[r2SCAN+rVV10 with HSE06 band edges] BaO(100) (Fm-3m) with a Si3N4(10-10) (P63/m) overlayer: band offset VBM(Si3N4) − VBM(BaO) = 0.476 eV, band offset CBM(Si3N4) − CBM(BaO) = 3.04 eV
[r2SCAN+rVV10 with HSE06 band edges] TiO2(100) (P42/mnm) with a LaOCl(001) (P4/nmm) overlayer: band offset VBM(LaOCl) − VBM(TiO2) = 0.225 eV, band offset CBM(LaOCl) − CBM(TiO2) = 2.45 eV
[r2SCAN+rVV10 with HSE06 band edges] LiRhO2(0001) (R-3m) with a MgBr2(0001) (P-3m1) overlayer: band offset VBM(MgBr2) − VBM(LiRhO2) = -4.01 eV, band offset CBM(MgBr2) − CBM(LiRhO2) = -1.94 eV
[r2SCAN+rVV10 with HSE06 band edges] BaTiO3(100) (P4mm) with a SrHfO3(010) (Pnma) overlayer: band offset VBM(SrHfO3) − VBM(BaTiO3) = -0.433 eV, band offset CBM(SrHfO3) − CBM(BaTiO3) = 2.03 eV
[r2SCAN+rVV10 with HSE06 band edges] SiGe(110) (F-43m) with a BeTe(110) (F-43m) overlayer: band offset VBM(BeTe) − VBM(SiGe) = -0.796 eV, band offset CBM(BeTe) − CBM(SiGe) = 0.580 eV
[r2SCAN+rVV10 with HSE06 band edges] Cu2HgSiTe4(001) (I-42m) with a PbF2(110) (Fm-3m) overlayer: band offset VBM(PbF2) − VBM(Cu2HgSiTe4) = -3.16 eV, band offset CBM(PbF2) − CBM(Cu2HgSiTe4) = 1.57 eV
[r2SCAN+rVV10 with HSE06 band edges] BaTiO3(100) (P4mm) with a SrO2(001) (I4/mmm) overlayer: band offset VBM(SrO2) − VBM(BaTiO3) = 0.708 eV, band offset CBM(SrO2) − CBM(BaTiO3) = 2.13 eV
[r2SCAN+rVV10 with HSE06 band edges] P63/mmc MoS2(0001) on I-42m Ag2ZnSnS4(001): band offset VBM(MoS2) − VBM(Ag2ZnSnS4) = -0.538 eV, band offset CBM(MoS2) − CBM(Ag2ZnSnS4) = -0.417 eV